Computed values

trigonal V2TiSiC4 (P3m1, No. 156), uniaxially strained by +2.25% along [0001], zero transverse strain
functional: MACE-MPA-0 (machine-learned potential)
lowest optical phonon frequency at Γ (imaginary shown as negative): 91.74 cm^-1

orthorhombic AgNCO (Cmcm, No. 63), (010) in-plane biaxial strain of +1.6%
functional: DFT-LDA
remark: doubtful: it relaxed to a cell whose proportions differ from the given one's by over 8%
lowest optical phonon frequency at Γ (imaginary shown as negative): 22.05 cm^-1

Hf4GeSn3 (P-43m)
functional: PET-OMat-S (machine-learned potential)
lowest optical phonon frequency at Γ (imaginary shown as negative): -29.67 cm^-1

orthorhombic BiN2F5 (Immm, No. 71), shear strain of +1.2% between the [010] and [100] directions
functional: r²SCAN+D3(BJ)
lowest optical phonon frequency at Γ (imaginary shown as negative): 45.60 cm^-1

orthorhombic WNb2VC4 (Pmm2, No. 25)
functional: GGA-PBEsol
lowest optical phonon frequency at Γ (imaginary shown as negative): 148.7 cm^-1
electron-phonon coupling strength λ: 1.061
electronic mean free path ℓ at room temperature: 1.730 nm

monoclinic Nb6C5 (C2/m, No. 12)
functional: GGA-PBEsol
lowest optical phonon frequency at Γ (imaginary shown as negative): 174.6 cm^-1

tetragonal ZrTiPd2Cu2Al2 (P-4m2, No. 115)
functional: PET-MAD-S 1.6 (machine-learned potential)
lowest optical phonon frequency at Γ (imaginary shown as negative): 30.10 cm^-1

monoclinic lutetium niobate (LuNbO4) (P2/c, No. 13)
functional: r²SCAN
lowest optical phonon frequency at Γ (imaginary shown as negative): 111.6 cm^-1
ε_∞ (isotropic average): 4.693
isotropically averaged refractive index n(λ → ∞): 2.166